Computed values

[LAK on r2SCAN geometries] amorphous In-Ga-O with In:Ga = 1:5, O atom (bonded to 2 In and 2 Ga; 3.94 Å from the defect) at interstitial H (charge +1; as a hydroxyl; nearest metals In at 2.4 Å, Ga at 2.5 Å, In at 2.6 Å, Ga at 3.0 Å and Ga at 3.4 Å) (remark: such values missed their lab check; a learned potential made the glass): nuclear quadrupole coupling constant C_Q of ¹⁷O = -1.52 MHz
[HSE06 on r2SCAN geometries] In-Ga-Zn oxide (amorphous, 3:1:2 metal atomic ratio), O atom (bonded to 4 In; 2.93 Å from the defect) at an O vacancy holding one H (charge +1; as H on metal; the missing O was bonded to 3 In and 1 Zn; nearest metals Zn at 2.0 Å, In at 2.2 Å, In at 2.5 Å, In at 2.5 Å and In at 3.6 Å) (remark: such values missed their lab check; a learned potential made the glass): nuclear quadrupole coupling constant C_Q of ¹⁷O = 1.54 MHz
[r2SCAN meta-GGA] a-InGaZnO4 at a low density of 4.75 g/cm³, O atom (bonded to 2 Ga and 1 Zn; 3.77 Å from the defect) at an O vacancy holding one H (charge +1; as H on metal; the missing O was bonded to 2 In and 1 Zn; nearest metals In at 2.1 Å, Zn at 2.5 Å, In at 2.6 Å, Zn at 2.9 Å and Zn at 3.7 Å) (remark: such values missed their lab check; a learned potential made the glass): nuclear quadrupole coupling constant C_Q of ¹⁷O = 4.55 MHz, ηQ = 0.75
[HSE06 on r2SCAN geometries] In-Ga-Zn oxide (amorphous, 4:1:1 metal atomic ratio), O atom (bonded to 3 In and 1 Ga; 3.41 Å from the defect) at interstitial H (charge -1; as H on metal; nearest metals In at 1.8 Å, In at 2.0 Å, In at 2.4 Å, In at 3.2 Å and In at 3.6 Å) (remark: such values missed their lab check; a learned potential made the glass; the structure isn't a minimum in HSE06; usually not the lowest form at this charge; includes a lasting rearrangement of the glass): nuclear quadrupole coupling constant C_Q of ¹⁷O = 1.94 MHz